| formula | symmetry | case | functional | remark | atomic spin population (Voronoi partitioning) [electrons] |
|---|---|---|---|---|---|
| m-HfO$_2$ | - | N$_{\mathrm{O}}$-Nb$_{\mathrm{Hf}}$ pair, charge +1, spin 1/2, on the O site with 3 Hf at a mean 2.08 Å, about C1 symmetry, nucleus: Hf with 6 O at 2.04 to 2.24 Å and 1 N at 2.17 Å, 2.17 Å from the atom with the most spin | PBEsol on HSE06 geometries | this charge is never the stable one | 0.003 |
| 4H-CSi | - | N$_{\mathrm{C}}$-S$_{\mathrm{C}}$ pair, 4H polytype, charge 0, spin 1/2, on the hexagonal site of C and the quasi-cubic site of C, about Cs symmetry, nucleus: Si with 4 C at 1.88 to 1.90 Å, 2.75 Å from the atom with the most spin, mean of 2 alike | DD-PBE0 on HSE06 geometries | probably depends on the cell's size | 0.059 |
| diamond cubic Si | No. 227 | Zn$_{\mathrm{Si}}$-Co$_{\mathrm{i}}$ pair, charge 0, spin 1/2, about Cs symmetry, nucleus: Si with 4 Si at 2.34 to 2.36 Å, 4.8 Å from the atom with the most spin | PBEsol on HSE06 geometries | the ground state is unsure; may be spin-contaminated | -0.013 |